DFT results

With ωB97M-V//ωB97X-D3(BJ), we obtain for the bimolecular gas-phase exchange WBr5 + TiCl4 → WBr4Cl + TiBrCl3 (remark: not checked against measurements; strong spin-orbit coupling is left out) a transition-state enthalpy at 298 K (relative to the separated reactants, doublet path, step 1 of 2) of -11.3 kJ/mol.
Calculations on the gas-phase ligand exchange SiH(CH3)3 + SiCl(CH3)3 → SiHCl(CH3)2 + Si(CH3)4 with PBE0-D3(BJ)//ωB97X-D3(BJ) (remark: not checked against measurements) yield a transition-state enthalpy at 298 K (relative to the separated reactants, singlet path, step 2 of 2) of 205.7 kJ/mol.
With PBE0-D3(BJ)//ωB97X-D3(BJ), we obtain for the formation of Hf(N(CH3)2)3(SiHCl2) and HN(CH3)2 from Hf(N(CH3)2)4 and SiH2Cl2 in the gas phase (remark: not checked against measurements; part of the path wasn't followed, so the barrier may be higher) a transition-state enthalpy at 298 K (relative to the separated reactants, singlet path, step 2 of 2) of 32.4 kJ/mol.
With r²SCAN-D4//ωB97X-D3(BJ), we obtain for the gas-phase addition of NH3 to MoO2(acac)2 giving Mo(NH2O)(acac)2(OH) (acac: acetylacetonate) (remark: not checked against measurements; DFT didn't confirm the whole path; part of the path wasn't followed, so the barrier may be higher) a transition-state enthalpy at 298 K (relative to the separated reactants, singlet path, step 1 of 2) of 252.9 kJ/mol.
Calculations on the bimolecular gas-phase exchange Co(CH2CHCH2)(CO)3 + TiCl4 → CoCl(CO)3 + Ti(CH2CHCH2)Cl3 with PBE0-D3(BJ)//ωB97X-D3(BJ) (remark: not checked against measurements) yield a transition-state enthalpy at 298 K (relative to the separated reactants, singlet path, step 1 of 2) of 77.8 kJ/mol.
Calculations on the gas-phase reaction CoCp(CO)2 + Si(OCH3)(OSiH3)3 → Co(CH3O)(CO)2 + Si(OSiH3)3(cyclo[CHCHCHCHCH]) (second reactant: a molecular model of a methoxy group; surface modeled: silica) with ωB97M-V//ωB97X-D3(BJ) (remark: not checked against measurements) yield a transition-state enthalpy at 298 K (relative to the separated reactants, singlet path, step 2 of 2) of 230.8 kJ/mol.
Calculations on the gas-phase insertion MoHCp(CO)3 + SiH2 → Mo(SiH3)Cp(CO)3 with r²SCAN-D4//ωB97X-D3(BJ) (remark: the same calculation in ωB97M-V missed its lab check on activation energies; a lower saddle may exist; one step's saddle wasn't found in DFT) yield a transition-state enthalpy at 298 K (relative to the separated reactants, singlet path, step 2 of 2) of -102.7 kJ/mol.
With PW6B95-D3(BJ)//ωB97X-D3(BJ), we obtain for the gas-phase Hhfac-elimination reaction Ir(hfac)(CO)2 + N2H4 → Ir(NH2NH)(CO)2 + Hhfac (Hhfac: hexafluoroacetylacetone (enol), hfac: hexafluoroacetylacetonate) (remark: the same calculation in ωB97M-V missed its lab check on activation energies) a transition-state enthalpy at 298 K (relative to the separated reactants, singlet path, step 1 of 2) of 46.0 kJ/mol.